First-principles data

* low-density amorphous structure of InGaZnO₄ at 5.24 grams per cubic centimetre, Ga atom (neighbours O at 1.84, 1.85, 1.90 and 1.91 Å; nearest metal Zn at 3.07 Å; 2.88 Å from the defect) at interstitial H (charge +1; as a hydroxyl; nearest metals In at 2.4 Å, In at 2.6 Å, Ga at 2.9 Å, Ga at 3.0 Å and Zn at 3.2 Å): r2SCAN meta-GGA (remark: not checked against measurements; a learned potential made the glass; without the cell's charged background, about 0.2 eV higher per unit of positive charge; with the core hole its sign may differ) Ga 1s XPS binding energy shift (initial-state approximation) referenced to the mean of all Ga sites in the defect-free film 0.07 eV, initial-state Ga 1s core-level shift (CLS) from the same atom's binding energy in the pristine structure 0.44 eV